Calculated properties

LAK on r²SCAN geometries predicts that an O atom (neighbours Ga at 1.82 Å (which has 3 O), Ga at 1.88 Å (5 O), Zn at 2.22 Å (5 O); 3.01 Å from the defect) at an O vacancy (charge +1; the missing O was bonded to 1 In and 2 Ga; nearest metals Ga at 1.8 Å, Ga at 1.9 Å, In at 2.7 Å, Zn at 3.4 Å and In at 3.5 Å) in amorphous indium gallium zinc oxide with an atomic ratio of In:Ga:Zn = 1:3:2 (remark: a learned potential made the glass; this form is never the stable one in HSE06) has a local s spin magnetization inside the PAW sphere of 0.007 electrons and a p-electron spin moment of the atom within its PAW sphere of 0.064 electrons.
LAK on r²SCAN geometries gives an O atom (neighbours Ga at 1.82 Å (which has 4 O), In at 2.11 Å (5 O), In at 2.12 Å (4 O); 2.46 Å from the defect) at an O vacancy holding one H (charge 0; as H on metal; the missing O was bonded to 1 In, 1 Ga and 1 Zn; nearest metals Zn at 1.7 Å, In at 2.1 Å, Ga at 2.5 Å, Zn at 3.2 Å and Zn at 3.5 Å) in a-InGaZnO4 model prepared by cooling at 270 K/ps (remark: a learned potential made the glass; this form is never the stable one in HSE06) a local s spin magnetization inside the PAW sphere of 0.004 electrons and a p-electron spin moment of the atom within its PAW sphere of 0.057 electrons.
LAK on r²SCAN geometries predicts that an In atom (neighbours O at 2.03, 2.05, 2.17, 2.21, 2.32 and 2.47 Å; nearest metal In at 3.07 Å; 4.85 Å from the defect) at an O vacancy holding two H (charge +1; as H2; the missing O was bonded to 2 In, 1 Ga and 1 Zn; nearest metals Ga at 2.0 Å, Zn at 2.6 Å, In at 2.8 Å, In at 3.1 Å and In at 3.6 Å) in amorphous In-Ga-Zn oxide (In:Ga:Zn = 3:2:1) (remark: a learned potential made the glass; it may ionize in a larger cell; this form is never the stable one in HSE06) has a local s spin magnetization inside the PAW sphere of 0.006 electrons, a p-electron spin moment of the atom within its PAW sphere of 0.002 electrons and a d-orbital spin population in the atom's PAW sphere of 0.000 electrons.
r2SCAN predicts that a Zn atom (neighbours O at 1.94, 1.96, 2.01 and 2.17 Å; H at 1.83 Å; nearest metal Zn at 2.67 Å; 1.83 Å from the defect) at interstitial H (charge 0; as H on metal; nearest metals Zn at 1.8 Å, Zn at 1.8 Å, Ga at 2.5 Å, Zn at 2.9 Å and Zn at 3.0 Å) in amorphous In-Ga-Zn oxide (In:Ga:Zn = 1:1:2) (remark: a learned potential made the glass; the structure isn't a minimum in HSE06; this form is never the stable one in HSE06) has a local s spin magnetization inside the PAW sphere of -0.012 electrons, a p-electron spin moment of the atom within its PAW sphere of -0.004 electrons and a d-orbital spin population in the atom's PAW sphere of 0.063 electrons.
LAK on r²SCAN geometries predicts that a Ga atom (neighbours O at 1.92, 1.96, 1.98, 2.00, 2.00 and 2.05 Å; nearest metal Ga at 2.86 Å; 4.53 Å from the defect) at an O vacancy (charge +1; the missing O was bonded to 2 In and 1 Ga; nearest metals Ga at 1.9 Å, In at 2.1 Å, In at 2.7 Å, Ga at 3.5 Å and Ga at 3.5 Å) in amorphous indium-gallium oxide (1:2 In:Ga) (remark: a learned potential made the glass; this form is never the stable one in HSE06) has a local s spin magnetization inside the PAW sphere of 0.001 electrons, a p-electron spin moment of the atom within its PAW sphere of 0.000 electrons and a d-orbital spin population in the atom's PAW sphere of 0.000 electrons.
HSE06 on r²SCAN geometries gives an In atom (neighbours O at 2.08, 2.12, 2.15, 2.16 and 2.24 Å; nearest metal Zn at 3.17 Å; 2.75 Å from the defect) at interstitial H (charge 0; as H on metal; nearest metals Zn at 1.8 Å, In at 2.3 Å, In at 2.8 Å, Zn at 3.0 Å and Ga at 3.1 Å) in amorphous indium gallium zinc oxide with an atomic ratio of In:Ga:Zn = 3:1:2 (remark: a learned potential made the glass; the structure isn't a minimum in HSE06; this form is never the stable one in HSE06) a local s spin magnetization inside the PAW sphere of -0.003 electrons, a p-electron spin moment of the atom within its PAW sphere of -0.003 electrons and a d-orbital spin population in the atom's PAW sphere of -0.001 electrons.
LAK on r²SCAN geometries predicts that an In atom (neighbours O at 2.08, 2.08, 2.17, 2.22 and 2.29 Å; H at 2.38 Å; nearest metal Ga at 3.06 Å; 2.38 Å from the defect) at an O vacancy holding two H (charge +1; as H2; the missing O was bonded to 1 In and 2 Ga; nearest metals Ga at 1.9 Å, Ga at 2.2 Å, In at 2.4 Å, Ga at 3.3 Å and Ga at 3.6 Å) in amorphous indium-gallium oxide (1:5 In:Ga) (remark: a learned potential made the glass; this form is never the stable one in HSE06) has a local s spin magnetization inside the PAW sphere of 0.006 electrons, a p-electron spin moment of the atom within its PAW sphere of 0.009 electrons and a d-orbital spin population in the atom's PAW sphere of 0.005 electrons.
LAK on r²SCAN geometries predicts that an O atom (neighbours Ga at 1.84 Å (which has 3 O), In at 2.17 Å (6 O), Zn at 2.19 Å (5 O), In at 2.34 Å (6 O); 3.02 Å from the defect) at an O vacancy (charge +1; the missing O was bonded to 2 Ga and 1 Zn; nearest metals Ga at 1.7 Å, Zn at 2.0 Å, Ga at 2.3 Å, Zn at 3.0 Å and In at 3.1 Å) in amorphous indium gallium zinc oxide with an atomic ratio of In:Ga:Zn = 2:1:2 (remark: a learned potential made the glass; it may ionize in a larger cell; this form is never the stable one in HSE06) has a local s spin magnetization inside the PAW sphere of 0.006 electrons and a p-electron spin moment of the atom within its PAW sphere of 0.056 electrons.
r2SCAN gives an In atom (neighbours O at 2.10, 2.11, 2.12, 2.12 and 2.18 Å; nearest metal Zn at 2.98 Å; 4.72 Å from the defect) at an O vacancy (charge +1; the missing O was bonded to 4 Zn; nearest metals Zn at 1.8 Å, Zn at 1.9 Å, Zn at 2.0 Å, Zn at 3.0 Å and Zn at 3.3 Å) in amorphous indium gallium zinc oxide with an atomic ratio of In:Ga:Zn = 1:1:4 (remark: a learned potential made the glass; it may ionize in a larger cell; this form is never the stable one in HSE06) a local s spin magnetization inside the PAW sphere of 0.006 electrons, a p-electron spin moment of the atom within its PAW sphere of 0.000 electrons and a d-orbital spin population in the atom's PAW sphere of 0.001 electrons.
HSE06 on r²SCAN geometries gives an In atom (neighbours O at 2.04, 2.05, 2.07 and 2.17 Å; nearest metal Zn at 2.92 Å; 2.27 Å from the defect) at an O vacancy (charge +1; the missing O was bonded to 1 In and 2 Zn; nearest metals Zn at 1.9 Å, Zn at 1.9 Å, In at 2.3 Å, Zn at 2.8 Å and Zn at 3.1 Å) in amorphous indium gallium zinc oxide with an atomic ratio of In:Ga:Zn = 5:1:6 (remark: a learned potential made the glass; it may ionize in a larger cell; this form is never the stable one in HSE06) a local s spin magnetization inside the PAW sphere of 0.008 electrons, a p-electron spin moment of the atom within its PAW sphere of 0.008 electrons and a d-orbital spin population in the atom's PAW sphere of 0.005 electrons.
HSE06 on r²SCAN geometries predicts that a Zn atom (neighbours O at 1.92, 1.96, 1.98 and 2.01 Å; nearest metal Zn at 2.92 Å; 4.99 Å from the defect) at an O vacancy (charge +1; the missing O was bonded to 2 Ga and 1 Zn; nearest metals Ga at 1.9 Å, Ga at 1.9 Å, Ga at 3.5 Å, Ga at 3.6 Å and Zn at 3.6 Å) in amorphous Ga-Zn oxide (Ga:Zn = 1:1) (remark: a learned potential made the glass; the structure isn't a minimum in HSE06; this form is never the stable one in HSE06) has a local s spin magnetization inside the PAW sphere of 0.002 electrons, a p-electron spin moment of the atom within its PAW sphere of 0.003 electrons and a d-orbital spin population in the atom's PAW sphere of 0.003 electrons.
HSE06 on r²SCAN geometries gives a Ga atom (neighbours O at 1.85, 1.87, 1.89, 1.97 and 2.12 Å; nearest metal Ga at 3.00 Å; 4.21 Å from the defect) at an O vacancy holding one H (charge 0; as H on metal; the missing O was bonded to 2 Ga; nearest metals Ga at 1.2 Å, Ga at 2.2 Å, Ga at 3.2 Å, Ga at 3.5 Å and Ga at 3.5 Å) in a-Ga2O3 (remark: a learned potential made the glass; this form is never the stable one in HSE06) a local s spin magnetization inside the PAW sphere of 0.001 electrons, a p-electron spin moment of the atom within its PAW sphere of 0.001 electrons and a d-orbital spin population in the atom's PAW sphere of 0.001 electrons.